We ran vdW-DF-C09 on GeF4 [C2/c] (remark: doubtful: it includes the strain energy of another functional's geometry) and found that its formation energy is -2.30 eV/atom.

We ran rSCAN on YSc3In2N6 [Amm2] (-3.6% biaxial strain in the (001) plane, other dimensions held) and found that its hole mass (harmonic mean over directions) is 0.701 m_e, its energy relative to the unstrained cell is 52.47 meV/atom and its mean in-plane stress, positive in tension is -20.57 GPa.

We ran PET-OMat-S (machine-learned potential) on Ag8Cu [C2/m] and found that its volume is 17.2 Å³/atom.

When Al2B3N3P2 [R3m] is calculated with LAK (remark: doubtful: it includes the strain energy of another functional's geometry), the formation energy is -0.37 eV/atom.

When C6H8Tl2O4 [P-1] is calculated with r²SCAN+D3(BJ), the formation energy is -0.37 eV/atom.

We ran DFT-HSE06 on Pb3Sn2CdS6 [C2/m] and found that its calculated band gap is 0.59 eV.

When Nb2C [P-3m1] is calculated with MS1 (remark: doubtful: it includes the strain energy of another functional's geometry), the formation energy is -0.50 eV/atom. Experimentally, Nb2C (Co2N type) has a formation enthalpy of -44.5 kcal/mol (298 K).

When LiReO4 [I41cd] is calculated with MVS (remark: doubtful: the result may have an error that comes from the set-up or the analysis), the mean electron effective mass is 3.06 m_e.

When YZnSn2 [P4/nmm] is calculated with DFT-r2SCAN, the lattice constant a is 4.337 Å, the lattice constant c is 9.893 Å, the density is 6.992 g/cm³, the mean distance to the nearest neighbour is 2.948 Å, the shortest distance from Zn to its first shell of neighbours is 2.789 Å and the longest distance from Zn to its first shell of neighbours is 3.284 Å.

We ran DFT-PBEsol on BaMnO3 [P-3m1] (remark: not the ground state) and found that its lowest optical phonon at the zone centre (negative if imaginary) is -193.7 cm⁻¹.

When Ru5Rh3 [Im-3m] is calculated with MS-B86bl, the density of states within about 0.2 eV of the Fermi level is 1.494 states/eV per atom, the spin polarisation near the Fermi level is -13.70 % and the largest spin moment on one atom is 1.221 μB.

We ran r²SCAN+rVV10 on W2TiSe6 [P-6m2] and found that its formation energy is -0.77 eV/atom.

We ran HISS on ZrRhGa [P63/mmc] and found that its density of states within about 0.2 eV of the Fermi level is 0.415 states/eV per atom and its energy relative to the P-62m structure is 103.8 meV/atom.

We ran DFT-r2SCAN on Ni2AgSn2 [P3m1] and found that its density is 9.062 g/cm³, its mean distance to the nearest neighbour is 2.592 Å, its lattice constant a is 4.274 Å, its lattice constant c is 5.359 Å and its mean distance from the Ag site to its 11 nearest neighbours is 2.851 Å.

We ran PET-OMat-S (machine-learned potential) on Pd2Pt2Al [I4/mmm] and found that its formation energy is -0.47 eV/atom.

When MnB2 [P6/mmm] (-1.2% [0001] uniaxial strain) is calculated with DFT-HSE06, the calculated band gap is 0.00 eV. When unstrained MnB2 (P6/mmm) is measured, the band gap is 0 eV (a metal, no gap).